First-principles data

1. P63/mmc WS2(0001) on C2/c SrGa4O7(100): r²SCAN+rVV10 ideal work of separation (W_sep) 0.54 J/m², minimum distance across the interface d_min 2.60 Å, interface dipole barrier -1.55 eV
2. monoclinic Nb₂Se (001) on a cubic SrMg (110) substrate: r²SCAN+rVV10 ideal work of separation (W_sep) 1.35 J/m², minimum distance across the interface d_min 2.74 Å, Φ(film) − Φ(substrate) 0.70 eV
3. Pd(111) on ZnGa2O4(001) (spinel structure): r²SCAN+rVV10 (remark: this method failed a lab check: a work of adhesion's change between two substrates) separation work 1.39 J/m², work of adhesion (limited to the metal's work of cohesion) 1.39 J/m², equilibrium contact angle 105 °
4. P-3m1 La2O3(01-11) on P21/m ZrSe3(001): r²SCAN+rVV10 ideal work of separation (W_sep) 0.35 J/m², minimum distance across the interface d_min 2.96 Å, interface dipole barrier -0.12 eV
5. strontium (111)/matlockite-type lanthanum oxybromide (001): r²SCAN+rVV10 (remark: this method failed a lab check: a work of adhesion's change between two substrates) separation work 0.33 J/m², work of adhesion (limited to the metal's work of cohesion) 0.33 J/m², equilibrium contact angle 103 °
6. hexagonal niobium nitride (10-12) on a cubic scandium antimonide (100) substrate: r²SCAN+rVV10 ideal work of separation (W_sep) 3.01 J/m², minimum distance across the interface d_min 2.15 Å, Φ(film) − Φ(substrate) -0.13 eV
7. titanium nitride (001)/Nb-ended aluminium diboride-type niobium diboride (0001): r²SCAN+rVV10 (remark: this method failed its lab check) separation work 3.08 J/m², work of adhesion (limited to the metal's work of cohesion) 3.08 J/m², equilibrium contact angle 43 °
8. hexagonal ruthenium (0001) on a cubic rubidium chloride (100) substrate: r²SCAN+rVV10 (remark: this method failed a lab check: work of separation) ideal work of separation (W_sep) 0.44 J/m²
9. P4/mmm NbIr(101) on R-3m Bi4Se3(0001): r²SCAN+rVV10 ideal work of separation (W_sep) 2.06 J/m², minimum distance across the interface d_min 2.44 Å, Φ(film) − Φ(substrate) -0.62 eV
10. Fm-3m TaN(100) on P6/mmm ThNi2(10-10): r²SCAN+rVV10 ideal work of separation (W_sep) 3.42 J/m², minimum distance across the interface d_min 1.93 Å, Φ(film) − Φ(substrate) -1.74 eV
11. trigonal MgBe₂N₂ (0001) on a monoclinic InGa₃N₄ (010) [wurtzite (11-20)] substrate: r²SCAN+rVV10 ideal work of separation (W_sep) 1.77 J/m², minimum distance across the interface d_min 1.65 Å, interface dipole barrier -0.74 eV
12. rhombohedral CuRhO₂ (01-12) on a cubic silicon (100) substrate: r²SCAN+rVV10 ideal work of separation (W_sep) 2.54 J/m², minimum distance across the interface d_min 1.71 Å, interface dipole barrier -0.17 eV
13. face-centered cubic palladium (111) on an orthorhombic Sr₂SnS₄ (010) substrate: r²SCAN+rVV10 (remark: this method failed a lab check: work of separation) ideal work of separation (W_sep) 1.39 J/m²
14. tetragonal AlGaAs₂ (100) [zincblende (110)] on a cubic magnesium germanide (111) substrate: r²SCAN+rVV10 ideal work of separation (W_sep) 0.76 J/m², minimum distance across the interface d_min 2.51 Å, interface dipole barrier 1.55 eV
15. trigonal Ti₆O (10-11) on a silicon carbide (110) (F-43m) substrate: r²SCAN+rVV10 (remark: this method failed a lab check: work of separation) ideal work of separation (W_sep) 4.29 J/m²
16. tetragonal palladium(II) selenide (001) on a cubic cesium chloride (100) substrate: r²SCAN+rVV10 ideal work of separation (W_sep) 0.46 J/m², minimum distance across the interface d_min 2.45 Å, interface dipole barrier 2.55 eV
17. potassium (110)/C-ended antiperovskite-type Ti₃AlC (001): r²SCAN+rVV10 separation work 0.94 J/m², work of adhesion (limited to the metal's work of cohesion) 0.26 J/m², equilibrium contact angle 0 °, interlayer distance at the interface 2.75 Å
18. Pm-3m LuMg(110) on Pa-3 PdSb2(110): r²SCAN+rVV10 ideal work of separation (W_sep) 2.82 J/m², minimum distance across the interface d_min 2.73 Å, Φ(film) − Φ(substrate) -0.67 eV
19. monoclinic gallium telluride (20-1) on a rhombohedral strontium nitride iodide (10-14) substrate: r²SCAN+rVV10 ideal work of separation (W_sep) 0.26 J/m², minimum distance across the interface d_min 3.31 Å, interface dipole barrier 0.35 eV
20. titanium nitride (001)/silicon carbide (10−10) (4H type): r²SCAN+rVV10 (remark: this method failed its lab check) separation work 2.09 J/m², work of adhesion (limited to the metal's work of cohesion) 2.09 J/m², equilibrium contact angle 80 °
21. I4/mmm Na3PaF8(001) on Pnma MoO3(100): r²SCAN+rVV10 ideal work of separation (W_sep) 0.16 J/m², minimum distance across the interface d_min 2.63 Å, interface dipole barrier -0.35 eV
22. trigonal magnesium antimonide (0001) on a tetragonal Ba₄Sb₂O (101) substrate: r²SCAN+rVV10 ideal work of separation (W_sep) 0.92 J/m², minimum distance across the interface d_min 2.78 Å, interface dipole barrier 1.53 eV
23. titanium nitride (001)/B-ended aluminium diboride-type zirconium diboride (0001): r²SCAN+rVV10 separation work 2.84 J/m², work of adhesion (limited to the metal's work of cohesion) 2.84 J/m², interlayer distance at the interface 2.31 Å
24. rhombohedral zinc carbonate (10-14) on a rhombohedral scandium borate (10-14) substrate: r²SCAN+rVV10 ideal work of separation (W_sep) 1.85 J/m², minimum distance across the interface d_min 2.02 Å, interface dipole barrier 0.42 eV